Zr2VRu5B2 [P4/mbm] by r2SCAN => D(EF) 0.30 per eV per atom